r2SCAN on HSE06 geometries gives the O<sub>i</sub>-Sn<sub>Ga</sub> complex in InGaZnO<sub>4</sub> (P2/m) (Ga and Zn ordered in rows, charge 0, spin 1/2, about C1 symmetry, nucleus: In with 7 O at 2.17 to 2.38 Å, 2.38 Å from the atom with the most spin) (remark: this charge is never the stable one; the isotropic part lacks core polarization) an isotropic hyperfine coupling constant a<sub>iso</sub> for ¹¹⁵In of -79.7 MHz and a b(¹¹⁵In) (A∥ = a + 2b) of -1.79 MHz.

B2GP-PLYP-D3(BJ)//ωB97X-D3(BJ) predicts that the gas-phase dissociative ionization e⁻ + PI → P + I⁺ + 2 e⁻ (remark: not checked against measurements) has a thermodynamic energy threshold E<sub>thr</sub> at 0 K of 12.39 eV.

harmonic transition-state theory on optB88-vdW//rev-vdW-DF2 predicts that the reaction cyclo[C(CH2CH3)CH2CH2CHCH]* → EtCpH* + H* on Ru/Si-terminated CsCl-type RuSi(110) (EtCpH: 1-ethylcyclopentadiene) (remark: the same calculation in rev-vdW-DF2 missed its lab check on barriers) has a 200 °C forward rate constant, log10(k/s⁻¹) of 5.1, a 300 °C forward rate constant, log10(k/s⁻¹) of 6.5, a 400 °C forward rate constant, log10(k/s⁻¹) of 7.5 and a log10 of the reverse rate constant in s⁻¹ at 300 °C, per site at unit coverages of 5.6.

LDA predicts that rutile TiO<sub>2</sub>–ZrO<sub>2</sub> with (101) superlattice ordering (1 and 1 cation planes in turn, stress-free, space group Pc, the ideal rutile cell's axes, single domain at 0 K and fixed strain) (remark: the same calculation in r2SCAN+rVV10 missed its lab check; the cell is polar, so this may be a frozen ferroelectric's response; undoped rutile TiO2 comes out much too soft) has a minimum eigenvalue of the total (electronic + ionic) dielectric tensor of 49.0, a middle eigenvalue of ε<sub>static</sub> of 64.0 and a largest principal static dielectric constant of 65.4.

r2SCAN gives the 12 O atoms (those within 4 Å of the defect) at an O vacancy holding one H (charge +1; as H on metal; the missing O was bonded to 1 Ga and 2 Zn; nearest metals Zn at 1.7 Å, Zn at 1.8 Å, Ga at 2.6 Å, Zn at 3.1 Å and Ga at 3.2 Å) in non-crystalline In–Ga–Zn oxide with [In]:[Ga]:[Zn] = 1:1:2 (remark: not checked against measurements; a learned potential made the glass; without the cell's charged background, about 0.2 eV higher per unit of positive charge) a mean O 1s ΔBE (initial state, same atoms, defective minus defect-free) of 0.07 eV.

r2SCAN+rVV10 predicts that antipolar orthorhombic (Pbca) ZrO2 with Y on 6.25% of the cation sites and compensating vacancies on 1.56% of the O sites (clamped to the polar phase's (111) plane at -2% biaxial strain, in its own lowest orientation, one quasi-random Zr30Y2O63 cell) has an average Bader charge per Y atom of 2.23 e, an average Bader charge per Zr atom of 2.68 e and an average Bader charge per O atom of -1.35 e.

ωB97M-V/SMD//B3LYP-D4 gives the second transition state in the aqueous cleavage of the Si-N bond of Si(NH2)3-N(SiH3)2 (a cluster model of silicon nitride) by HF with acetic acid (3 further explicit waters, etchant at 1 mol/L, its parts already together, associative path; at this point: H transfer) a Si-N WBO (bond to leaving group) of 0.72, an IAO net charge q(Si) of the central atom of 1.76 e and an IAO atomic charge on the departing N atom of -1.32 e.

rev-vdW-DF2 predicts that the reaction BCl* → B* + Cl* on Ru(0001) has a length of the breaking B-Cl bond in the transition state of 2.20 angstrom, a rigid-slab imaginary frequency at the first-order saddle point, given as a positive number of 151 cm⁻¹, a net QTAIM charge on the adsorbate in the transition state of -0.26 e and a zero-point energy contribution to the forward activation barrier of -0.01 eV.

harmonic transition-state theory on r2SCAN+rVV10//rev-vdW-DF2 predicts that the BO(a) → B(a) + O(a) dissociation step on the Si-terminated CoSi<sub>2</sub>(111) facet (remark: the same calculation in rev-vdW-DF2 missed its lab check on barriers; only an estimate, as no saddle converged) has a 200 °C forward rate constant, log10(k/s⁻¹) of -7.4, a 300 °C forward rate constant, log10(k/s⁻¹) of -4.2, a 400 °C forward rate constant, log10(k/s⁻¹) of -1.9 and a log10 of the reverse rate constant in s⁻¹ at 300 °C, per site at unit coverages of 9.4.

r2SCAN on r2SCAN+rVV10 geometries gives the reaction Si-C + H2 → Si-H + H-C of one molecule with one Si-C bond in hydrogen-free silicon oxycarbide glass with 9 atomic percent carbon (simulated as Si<sub>42</sub>C<sub>10</sub>O<sub>64</sub>) (Si–C 1.92 Å, one bond taken as typical, target Si linked to 2 O and 2 C, outgoing C linked to 4 Si at 100°/110°/113° to the bond) (remark: barely checked against measurements; the glass is a bond-switching model; other bonds change too; probably about 0.2 eV too low, to judge by coupled cluster on molecules) an energy of the transition state with respect to the separated reactants (free molecule and glass) of 3.13 eV and a barrier height from the molecule's lowest-energy configuration adjacent to the bond of 1.57 eV.

r2SCAN with semicore states gives an In atom (bonded to 6 O at 2.02 to 2.44 Å) in amorphous In-Ga mixed oxide with a molar In-to-Ga ratio of 1:1 (no defects, quench #2) (remark: such values missed their lab check, which had only other elements; a learned potential made the glass) a ¹¹⁵In NQCC (C_Q) of -243 MHz.

rev-vdW-DF2 predicts that the reaction Co(tmeda)Cl2* + SiCl3* → Co(tmeda)Cl* + SiCl4* on Co/Si-terminated CoSi(100) (tmeda: tetramethylethylenediamine) (remark: this method puts whole depositions too far uphill) has a reaction energy for separately adsorbed reactants and products of 1.46 eV.

HSE06 on r2SCAN geometries predicts that an O atom (bonded to 1 In, 1 Ga and 2 Zn; 3.15 Å from the defect) at an O vacancy holding one H (charge -1; as H on metal; the missing O was bonded to 1 In, 1 Ga and 1 Zn; nearest metals Zn at 1.9 Å, In at 2.2 Å, Ga at 2.4 Å, Ga at 3.0 Å and Ga at 3.4 Å) in non-crystalline In–Ga–Zn oxide with [In]:[Ga]:[Zn] = 2:1:1 (remark: such values missed their lab check; a learned potential made the glass; metals trap two of the electrons, and in HSE06 such forms are almost never as stable as charge +1; includes a lasting rearrangement of the glass) has a C_Q(¹⁷O) of -2.59 MHz.

PBE0-D3(BJ)//ωB97X-D3(BJ) gives the gas-phase ion-pair formation e⁻ + GaMe2(NHMe) → GaMe(NHMe)⁺ + CH3⁻ + e⁻ (remark: not checked against measurements) a thermodynamic energy threshold E<sub>thr</sub> at 0 K of 9.42 eV.

r2SCAN+rVV10 predicts that perovskite SrTiO3 with 1 Zr for Ti in 4 formula units ((110) film at 0% biaxial strain, space group P1) (remark: not checked against measurements; for one orientation of the dopants) has an effective coordination number (ECN) of zirconium of 6, a max. Zr displacement from ideal site of 0.04 angstrom, a mean Ti–X distance (X = bonded atom) of 1.948 angstrom, a shortest bond distance involving titanium of 1.864 angstrom, an effective coordination number (ECN) of titanium of 5.7 and a max. Ti displacement from ideal site of 0.13 angstrom.

transition-state theory on rev-vdW-DF2//r2SCAN+rVV10 gives the reaction SiCl2(g) + H* → SiHCl2* (insertion in a surface bond) at a surface Ge atom on H-terminated Ge(110) (1.36 nm² simulation cell) (remark: not checked against measurements) a log10 of the reaction rate per free site in s⁻¹ from the gas at 1 Torr and 300 °C of -0.2, a log10 of the reaction rate per free site in s⁻¹ from the gas at 1 Torr and 400 °C of 0.0, a log10 of the reaction rate per free site in s⁻¹ from the gas at 1 Torr and 500 °C of 0.3, a base-10 logarithm of the rate constant (s⁻¹) at 300 °C, with the adsorbed state as the initial state of 6.2, a base-10 logarithm of the rate constant (s⁻¹) at 400 °C, with the adsorbed state as the initial state of 7.1 and a base-10 logarithm of the rate constant (s⁻¹) at 500 °C, with the adsorbed state as the initial state of 7.8.

HSE06 predicts that an O vacancy near the interface of amorphous SiO2 on amorphous InGaZnO4 (5.5 Å into the amorphous SiO2 from interface 1, total charge 0, reaction: Si-Si + H2 → Si-H + H-Si) (remark: one path at one site in one model; may include a change elsewhere in the stack; not checked against measurements) has an IS energy referenced to the separated reactants, neutral site and gas-phase H<sub>2</sub> of 0.01 eV, an E<sub>TS</sub> relative to neutral site + H<sub>2</sub>(g) of 2.33 eV and an energy of the reaction-path end point relative to the neutral site and H<sub>2</sub> at infinite separation of -0.29 eV.

r2SCAN with semicore states gives an In atom (bonded to 5 O at 2.11 to 2.21 Å) (the higher in coupling of 2 such) in amorphous In-Ga-Zn oxide (In:Ga:Zn = 2:3:1) (defect-free, quenched sample 2) (remark: such values missed their lab check, which had only other elements; a learned potential made the glass) a ¹¹⁵In NQCC (C_Q) of -121 MHz.

scalar-relativistic LDA predicts that an isolated neutral Co–Pt atom pair (vs. E<sub>cm</sub>, classical scattering on the repulsive part of V(r), lowest state found) (remark: not checked against measurements) has a momentum-transfer cross section at 100 eV of 4.11 Å², a momentum-transfer cross section at 300 eV of 2.72 Å², a momentum-transfer cross section at 1000 eV of 1.59 Å² and a momentum-transfer cross section at 3000 eV of 0.895 Å².

HSE06 predicts that an O vacancy near the SiO<sub>2</sub>/GaN interface, polar faces of GaN (1.8 Å into the amorphous SiO2 from interface 2, the N face, (000-1), of GaN against SiO2, at a site bonded to 1 Ga + 1 Si) (remark: one site in one model; the defect moves or rebonds away from this site; not converged with the cell's size; this method missed its lab check; includes rebonding) has a mass-weighted displacement ΔQ between charge states +2 and 0 of 15.9 amu^½ Å.

B2GP-PLYP-D3(BJ)//ωB97X-D3(BJ) gives gas-phase SnCl<sub>2</sub>(NH<sub>2</sub>)<sub>2</sub> fragmenting into SnCl(NH<sub>2</sub>)<sub>2</sub> and atomic chlorine (remark: not checked against measurements) a BDE at 0 K of 3.72 eV.

detailed balance with unit sticking on rev-vdW-DF2 predicts that AlH2F adsorbed on Rh(111) (remark: this method missed its lab check on binding energies; a bond is so stretched that an adsorbate may be little more than its pieces) has a log10 k<sub>des</sub> (s⁻¹) at 200 °C of -21.0, a log10 k<sub>des</sub> (s⁻¹) at 300 °C of -14.6 and a log10 k<sub>des</sub> (s⁻¹) at 400 °C of -10.1.

transition-state theory on RPBE//r2SCAN+rVV10 gives the reaction Mg (adatom) + In (top layer) → Mg (top layer) + In (adatom) (an adatom's exchange into the top layer) on clean (11-20)-oriented InN surface (1.40 nm² simulation cell) (remark: not checked against measurements) a log10 of the rate coefficient for crossing the barrier, in s⁻¹, at 400 °C of 9.6, a log10 of the rate coefficient for crossing the barrier, in s⁻¹, at 550 °C of 10.2 and a log10 of the rate coefficient for crossing the barrier, in s⁻¹, at 700 °C of 10.5.

rev-vdW-DF2 gives Cp adsorbed on Al/Rh-terminated RhAl(110) a q<sub>ads</sub> (Bader) of -0.42 e, an adsorption-induced work function change at a coverage of one adsorbate per 1.01 nm² of -0.62 eV and a maximum harmonic vibrational wavenumber of the adsorbate of 3123 cm⁻¹.

RPBE//rev-vdW-DF2 predicts that SiClCH3 adsorbed on Si-terminated NiSi2(111) (remark: the same calculation in rev-vdW-DF2 missed its lab check) has an energy of formation from CH<sub>4</sub>(g), SiH<sub>4</sub>(g), HCl(g) and H<sub>2</sub>(g) of -0.21 eV.

CCSD(T)//ωB97X-D3(BJ) predicts that the gas-phase ion-pair formation e⁻ + BO(OH) → B(OH)⁺ + O⁻ + e⁻ (remark: not checked against measurements) has a thermodynamic energy threshold E<sub>thr</sub> at 0 K of 15.94 eV.

PBE0-D3(BJ) predicts that the gas-phase reaction SbH2(OtBu) → SbH2(OH) + Me2C=CH2 (remark: not checked against measurements) has a ΔH^‡(298 K), single step of 223.2 kJ mol⁻¹ and a S<sub>TS</sub> − S<sub>reactants</sub> at 298 K and 1 bar, single step of 11 J/(mol K).

PBE0-D3(BJ) predicts that gaseous Pt(PF3)4 has a dipole moment μ of 0.00 D, a HOMO energy of -8.06 eV, a computed HOMO-LUMO gap (E<sub>LUMO</sub> − E<sub>HOMO</sub>) of 7.44 eV, a vibrational zero-point energy of 111.4 kJ mol⁻¹ and a standard entropy S° at 298 K of 619 J/(mol K).

HSE06 predicts that the N<sub>i</sub> defect in GaN (charge +2, spin 1/2, about C1 symmetry, nucleus: Ga with 4 N at 1.89 to 2.05 Å, 2.77 Å from the atom with the most spin) has a C<sub>Q</sub>(⁶⁹Ga) of 69.0 MHz, a η of 0.05, a spin-up minus spin-down electron count in the atom's Voronoi cell of 0.033 electrons, an atomic s spin population ρ<sub>s</sub> (PAW sphere) of 0.005 electrons, an atomic p spin population ρ<sub>p</sub> (PAW sphere) of 0.029 electrons and an atomic d spin population ρ<sub>d</sub> (PAW sphere) of 0.009 electrons.

rev-vdW-DF2 predicts that an ordered monolayer of the phosphonic acid C10H6F17O3P (R-PO(OH)2 → RPO3H* + H*, R = 1H,1H,2H,2H-perfluorodecyl, H* on a surface anion) on bare (-111)-oriented monoclinic ZrO<sub>2</sub> surface (3.38 molecules/nm², 3 per cell) (remark: protons moved, so the layer isn't quite the equation's product) has a number of gauche dihedrals in the tail chains of 0 per cell, an average number of bonds anchoring the adsorbate to the surface of 2 per molecule and an average O–Zr bond length (molecule–surface) of 2.19 angstrom.

ωB97M-V/SMD//B3LYP-D4 with no outer waters gives [Pd(C<sub>2</sub>H<sub>4</sub>NO<sub>2</sub>)(H<sub>2</sub>O)<sub>2</sub>]⁺(aq) (square planar, singlet, ligand bound by 1 amine N and 1 carboxyl O; ligand, in any protonation state: glycinate) (remark: a structure keeps a stray imaginary mode) an intrinsic atomic orbital partial charge on palladium of 0.98 e, an intrinsic atomic orbital charge on the glycinate ligand of -0.33 e, an average IAO charge per water ligand of 0.18 e and a highest IAO charge on any H atom of 0.449 e.

r2SCAN ΔSCF on r2SCAN+rVV10 geometries predicts that an N atom (bonded to H and 2 C, and to Ti of the surface) of intact adsorbed HNMe2 on clean TiN(100) (θ = 0.86 nm⁻²) (remark: not checked against measurements) has an initial-state part of the N 1s shift (relative to N bonded to H and 2 C in gaseous HNMe2, after adding the adsorbate-free surface's work function) of 1.59 eV.